PBEsol predicts that Fe2Si [P-3m1] (+1% biaxial strain in the (0001) plane) has a calculated electronic band gap of 0.00 eV.
WC gives CsKCa2P2 [P4mm] an electron effective mass m* of 0.28 mₑ.